Calculated properties

Calculations on the Nb-F pair (Nb_Hf–F_i) in monoclinic hafnium(IV) oxide (charge -2, spin 1, about C1 symmetry, nucleus: Hf with 7 O at 2.00 to 2.32 Å, 3.8 Å from the atom with the most spin) with DD-PBE0 on HSE06 geometries (remark: hardly checked against measurements for such a metal; the isotropic part lacks core polarization) yield an isotropic component of the ¹⁷⁷Hf hyperfine tensor of 5.11 MHz and a dipolar ¹⁷⁷Hf hyperfine coupling constant T (A∥ = a_iso + 2T) of 0.33 MHz.